Calculated properties

crystal & space group & case & method & result \\
\hline
V2AlB6 & P6/mmm & - & DFT (r2SCAN) & formation energy -0.51 eV per atom \\
SrY2Te4 & P2/m & (011) surface & r2SCAN+rVV10 & specific surface energy 0.58 J m⁻² \\
SbTeS$_2$ & #1 & - & vdW-DF-cx & density 4.73 g/cc; decomposition energy ΔE$_d$ (compound minus competing phases) 120 meV per atom \\
cryolite-type Na$_3$ScCl$_6$ & - & - & r2SCAN+rVV10 & average volume per atom 22.9 Å³/atom \\